DFT results

orthorhombic LiGaS₂
functional: r2SCANh
formation energy: -1.22 eV per atom

cubic perovskite AgNiF₃ in Pm3̄m
functional: r2SCAN+U
formation energy: -1.84 eV per atom

L12 NbCo₃ in Pm3̄m
functional: r2SCAN
formation energy: 0.00 eV per atom
experiment: NbCo3 (phase not stated): formation enthalpy -14.1 kcal/mol (298 K)

monoclinic calcium vanadium oxide Ca₃V₂O₈ in C2/m
functional: r2SCAN
formation energy: -3.08 eV per atom
experiment: Ca3V2O8 (R3c): formation enthalpy -3777.9 kJ/mol (298 K)